Simulation summary

compound & system & functional & remark & Gibbs energy barrier at 25 °C (largest rise from the reactants or any minimum reached first) [kJ/mol] & log10 of the Eyring rate per bond in s⁻¹ (25 °C, 1 mol/L of preassociated etchant) \\
\hline
H$_{2}$O$_{2}$/HCl oxidation of the Si-H bond in the SiGe cluster model Si(GeH$_{3}$)$_{3}$-H, in water & +3 explicit H2O, [preassociated etchant] = 1 M, one-step oxidation & LC-ωPBE-D3(BJ)/SMD//B3LYP-D4 & this method missed its lab check & 158.0 & -14.9 \\